* a single Al adatom on Mo(110) under 1.5% of biaxial tension: DFT-PBEsol (remark: the same calculation in r2SCAN+rVV10 missed its lab check on metal adatoms) adatom adsorption energy E_ads (gas-phase atom as zero, negative if bound) -4.254 eV
* monoclinic (P21/c) HfO2 with Ca on 3.12% of the cation sites and Mo on 3.12% of the cation sites, stress-free, one quasi-random Hf30CaMoO64 cell: DFT-r2SCAN (remark: not checked against measurements) average ion-clamped dielectric constant ε_∞ 4.66
* an interstitial H2 molecule in amorphous In-Ga-Zn oxide (In:Ga:Zn = 2:2:1): HSE06 (relaxed in HSE06) (remark: a learned potential made the glass; not checked against measurements) standard deviation of the lowest single-hop H2 migration barrier over void-adjacent sites in charge state 0 0.12 eV
* 3C-SiC in F-43m, Zn_Si defect, 3C polytype, charge -1, spin 1/2, about C3v symmetry, nucleus: Si with 4 C at 1.88 to 1.89 Å, 3.43 Å from the atom with the most spin, mean of 3 alike: DFT-HSE06 integrated spin magnetization in the atom's Voronoi volume -0.001 electrons, p-projected spin magnetization within the atom's PAW sphere -0.001 electrons
* Ru(Me-amd)2(CO)2 adsorbed on Ru(10-15) precovered with 11.8 H per nm², 1.69 nm² cell, Me-amd: N,N'-dimethylacetamidinate: optB88-vdW//rev-vdW-DF2 (remark: the same calculation in rev-vdW-DF2 missed its lab check on clean surfaces; an adsorbed state may be short-lived) adsorption energy ΔE_ads (exothermic negative) -3.87 eV, change in adsorption energy relative to the clean surface (positive = weaker binding) 1.67 eV
* rutile SnO2 in P42/mnm, Cr on Sn's site, net spin 2 μB at charge 0 and 3 μB at charge -1: DFT-r2SCAN (remark: such energies were too low in their lab check) vertical photoionisation energy for electron release from charge state -1 1.22 eV, vertical emission energy for recombination of a valence band hole with the defect in charge state -1 0.55 eV
* clean Au(111) surface, C atom (in C3H9Si; bonded to 3 H and Si; one of 3 alike) of the adsorbed product of the step SiMe3(NMe2) → SiMe3* + NMe2*, adsorbate coverage of 0.86 per nm²: RPBE ΔSCF on r2SCAN+rVV10 geometries (remark: not checked against measurements; the real surface's full reconstruction is left out; the product may have lower forms) core-level C 1s binding-energy shift (relative to C bonded to 3 H and Si in gaseous SiMe3(NMe2), after adding the adsorbate-free surface's work function) -1.05 eV
* α-cristobalite SiO2(101) surface with 4.9 single silanol groups/nm², reaction O-Zr(MeCp)2(OMe)* + H2O → O-Zr(MeCp)2(OH)* + MeOH (co-reactant's ligand exchange; following O-H* + Zr(MeCp)2Me(OMe) → O-Zr(MeCp)2(OMe)* + CH4; the grafted Zr is bonded to one O of the surface), cell area 1.63 nm²: r2SCAN+rVV10 energy of the slab's highest occupied state with respect to vacuum prior to reaction -5.47 eV, E_LUMO of the slab vs. vacuum (before the step) -1.69 eV, outward dipole change Δμ per cell (TS − initial surface) 0.11 e Å, Hirshfeld charge Q_Hirsh (reacting Zr, TS) 0.96 e
* ordered Hf0.5Zr0.5O2 in Pc, Rh_Hf defect, total spin moment of 0 μB in the -3 charge state and 1 μB in the -4 charge state, with a metastable structure in the -3 charge state: DD-r2SCAN (remark: it has rearranged away from the named sites; a lower electronic state was found; one charge is never the lowest (negative U); the host also self-traps holes; such barriers missed their lab check, and real ones can be far lower) hole capture barrier from Marcus theory (initial charge state -4) 2.01 eV
* clean RuAl(110), ordered monolayer of the phosphonic acid C4H11O3P (R-PO(OH)2 → RPO3* + H2, R = butyl), surface density 3.19 molecules per nm², 2 in each cell: r2SCAN+rVV10 on rev-vdW-DF2 geometries (remark: not checked against measurements; r2SCAN+rVV10's magnetism here may be an artefact) bare-substrate work function 4.82 eV
* IrO2/o-Hf0.5Zr0.5O2/IrO2 stack in short circuit ((001)-oriented Pca2_1 film, O-terminated (100) electrodes), 6 cation planes thick, ordered alloy, rutile IrO2 strained to fit the film, abrupt single-domain model, polarization counted from cubic fluorite, polarity named as it started, at the interface that the polarization points toward: r2SCAN+rVV10 (remark: not checked against measurements; the film distorted out of its phase; the film reconstructed here) areal density of contacts between zirconium in the film and iridium in the electrode 7.6 per nm², minimum distance between Zr in the film and Ir in the electrode 2.99 angstrom, average Zr(film)–Ir(electrode) bond length 3.29 angstrom
* hydroxylated m-HfO2(001) with 7.6 bridging OH per nm², reaction O-H* + O-Ta(NtBu)(NEt2)2* → (O)2Ta(NtBu)(NEt2)* + HNEt2 (later ligand exchange; following O-H* + Ta(NtBu)(NEt2)3 → O-Ta(NtBu)(NEt2)2* + HNEt2; the grafted Ta is bonded to two O and one OH of the surface), cell area 1.06 nm²: r2SCAN+rVV10 zero-point-energy contribution to the activation barrier -0.12 eV, ΔZPE of the reaction to the separated products -0.01 eV
* the reaction CH3* → CH2* + H* on Si-terminated IrSi(011) (axes b < a < c) precovered with 8.9 CH3 per nm², 1.57 nm² cell: rev-vdW-DF2 (remark: this method missed its lab check on clean surfaces' barriers; the layer has a lower arrangement that the search missed) activation barrier relative to the adsorbed reactant 0.45 eV, E_TS − E(separately adsorbed products) 0.99 eV, ΔE_a,app (covered − clean), with gas-phase reference states 0.59 eV
* amorphous Ga-Zn oxide (Ga:Zn = 5:1), Ga atom (bonded to 5 O; 3.84 Å from the defect) at an O vacancy holding one H (charge +1; as H on metal; the missing O was bonded to 2 Ga and 1 Zn; nearest metals Ga at 1.6 Å, Zn at 2.3 Å, Ga at 2.8 Å, Ga at 2.8 Å and Ga at 3.2 Å): HSE06 on r2SCAN geometries (remark: such values missed their lab check; a learned potential made the glass) ⁷¹Ga C_Q -11.6 MHz
* amorphous phase of Nb2O5, reaction Nb-O + H2S → Nb-SH + H-O of one molecule with one Nb-O bond, representative scissile bond of 2.01 Å, attacked Nb center 5-fold coordinated by O, departing O 2-fold by Nb with a bond angle of 141°: r2SCAN on r2SCAN+rVV10 geometries (remark: the same calculation in r2SCAN+rVV10 missed its lab check on reaction energies; a learned potential made the glass; the search is unsure in glasses with a metal; the attacked bond doesn't fully break) ΔE_rxn (vs. free molecule + empty glass, negative = favourable) 1.21 eV
* amorphous InGaZnO4 surface with OH at an areal density of 6.9 nm⁻², C atom (in CH3Ga; bonded to 3 H and Ga) of the adsorbed product of the step O-H* + O-GaMe2* → (O)2GaMe* + CH4 (earlier: GaMe3 binds at O-H and loses Me as CH4), adsorbate coverage of 0.86 per nm²: r2SCAN ΔSCF on r2SCAN+rVV10 geometries (remark: not checked against measurements; one small patch, and a learned potential made the glass; the surface is metastable, as it has a lower form; the product may have lower forms) C 1s core-level shift relative to C bonded to 3 H and Ga in gas-phase GaMe3 -0.91 eV, initial-state component of the C 1s core-level binding energy shift, referenced to C bonded to 3 H and Ga in isolated gas-phase GaMe3 0.15 eV, final-state effect on the carbon 1s binding-energy shift relative to carbon bonded to 3 H and Ga in gas-phase trimethylgallium -1.06 eV